First-principles data

r2SCAN+rVV10 predicts that an In-on-Mo substitution (In(Mo)) in 2H-molybdenum disulfide (remark: this charge state isn't settled) has a nearest-neighbour In–S distance, charge state -1 of 2.55 Å and an In dopant offset from the lattice site at q = -1 of 0.04 Å.
DD-RSH-CAM gives an In-on-Hf substitution (In(Hf)) in CdI2-type hafnium disulfide a nearest-neighbour In–S distance, charge state +1 of 2.42 Å, an In dopant offset from the lattice site at q = +1 of 1.03 Å, a nearest-neighbour In–S distance, charge state -1 of 2.61 Å and an In dopant offset from the lattice site at q = -1 of 0.00 Å.
HSE06 hybrid DFT predicts that In_W in free-standing monolayer 2H-WS₂ (remark: such sites, shapes and spins missed their lab check) has a nearest-neighbour In–S distance in charge state +1 of 2.55 Å, a QB(In) at q = +1 of 1.36 e, a nearest-neighbour In–S distance in charge state 0 of 2.56 Å, a QB(In) at q = 0 of 1.39 e, a nearest-neighbour In–S distance in charge state -1 of 2.55 Å and a QB(In) at q = -1 of 1.41 e.